DFT results

r2SCAN run on CuZnO(PO4) (space group C2/m) finished: net magnetic moment μ = 0.00 μB per atom
r2SCAN run on half-Heusler MgCuSb finished: net magnetic moment μ = 0.00 μB per atom
PBE run on titanium(III) oxide (space group P-4m2) finished: net magnetic moment μ = 0.00 μB per atom
PBE0 run on lithium hexafluorophosphate (space group Fm-3m) finished: net magnetic moment μ = 0.00 μB per atom
r2SCAN run on L12 MgAg3 (space group Pm-3m) finished: net magnetic moment μ = 0.00 μB per atom
r2SCANh run on magnesium thioaluminate (space group Pc) finished: net magnetic moment μ = 0.00 μB per atom
r2SCAN run on Na2ZnH4 (space group Fddd) finished: net magnetic moment μ = 0.00 μB per atom
HSEsol run on Na3As (space group P63cm) finished: net magnetic moment μ = 0.00 μB per atom
r2SCAN run on TiAu2 (space group Cmcm) finished: net magnetic moment μ = 0.00 μB per atom
HSE06 run on Li2FeO3 (space group Fdd2) finished: net magnetic moment μ = 0.17 μB per atom
r2SCAN run on alpha-C2SH (Ca2SiO3(OH)2) finished: net magnetic moment μ = 0.00 μB per atom
r2SCAN+rVV10 run on Na2BeSnS4 (space group I-4) finished: net magnetic moment μ = 0.00 μB per atom
r2SCAN+rVV10 run on Cs2SnTeS2 (space group C2/m) finished: net magnetic moment μ = 0.00 μB per atom
r2SCAN run on PrRuSi2 (space group P21/m) (remark: 4f moments left out) finished: net magnetic moment μ = 0.00 μB per atom
r2SCAN run on Cs2TlAsCl6 (space group Fm-3m) finished: net magnetic moment μ = 0.00 μB per atom
HSE06 run on Sr3GeO5 (space group P4/ncc) finished: net magnetic moment μ = 0.00 μB per atom